## NiO₂, 2D form, 2L, θ = 0°, O aligned over a deeper O atom
HSE06+D3 results
calculated energy gap: 2.88 eV

## orthorhombic PbSe₂ [Pnnm, No. 58]
rSCAN results
calculated energy gap: 0.57 eV

## Ni₃GeTe₂, 2D form, parallel bilayer, Te-on-Te stacking
r²SCAN+D3(BJ) results
calculated energy gap: 0.00 eV

## VAu2 [Immm]
rMS-RPBEl results
calculated energy gap: 0.00 eV

## tetragonal ZrNbGa [P4/nmm, No. 129]
PBEsol results
calculated energy gap: 0.00 eV

## Sc2HfIn [P4/mmm]
PBEsol results
calculated energy gap: 0.00 eV

## tetragonal ordered ZnS₀.₅Te₀.₅ [I4̄2d, No. 122]
RS-DDH results
calculated energy gap: 2.30 eV
observed: ZnS0.5Te0.5 (alloy): band gap = 2.36 eV

## CdHgO2 [P21/c], 2 + 2 superlattice
HSE06+D3(BJ) results
calculated energy gap: 1.11 eV

## tetragonal ordered Zr₀.₅Ti₀.₅SiO₄ [I4̄m2, No. 119], 1/1 superlattice
HSE06 results
calculated energy gap: 4.27 eV

## tetragonal CaCoAuSiGe [P4̄m2, No. 115], 4/4 superlattice
PBEsol+DMFT results
calculated energy gap: 0.00 eV

## A15 Nb₃Sn
PBEsol results
calculated energy gap: 0.00 eV
observed: band gap = 0 eV (A15, a metal, no gap)

## L10 NiFe [P4/mmm]
HSE06 results
calculated energy gap: 0.00 eV

## hexagonal Pd₃Cd [P6₃/mmc, No. 194]
HSE06 results
calculated energy gap: 0.00 eV

## CdSSe2 [C2/m]
HSE06 results
remark: doubtful
calculated energy gap: 0.29 eV

## monoclinic Pd₆CuAuIn₂ [C2, No. 5], 1/1 superlattice
PBEsol results
calculated energy gap: 0.00 eV

## tetragonal FeCo₄ [I4/m, No. 87]
r2SCAN results
calculated energy gap: 0.00 eV

## GeS2 [I-42d]
PBEsol results
calculated energy gap: 2.38 eV
observed: GeS2 (amorphous, glass): optical gap = 3.2 eV (approximate)

## trigonal Ir₂TeSeF₂ [P3m1, No. 156], 2/2 superlattice
DD-r²SCANH results
calculated energy gap: 1.70 eV

## hexagonal TiAlB₄ [P6/mmm, No. 191], 2/2 superlattice
r²SCAN+rVV10 results
calculated energy gap: 0.00 eV

## ScCoC2 [Amm2]
HSE06 results
calculated energy gap: 0.00 eV

## monoclinic ordered CoZnSn₀.₅Ge₀.₅ [Cm, No. 8], 2/2 superlattice
PBEsol results
calculated energy gap: 0.00 eV

## orthorhombic Ag₂In [Cmcm, No. 63]
mBEEF results
calculated energy gap: 0.00 eV

## tetragonal Co₂HfGe₂ [I4/mmm, No. 139]
PBEsol+DMFT results
calculated energy gap: 0.00 eV

## tetragonal TiNb₂Cd [P4₂/mmc, No. 131]
HISS results
calculated energy gap: 0.00 eV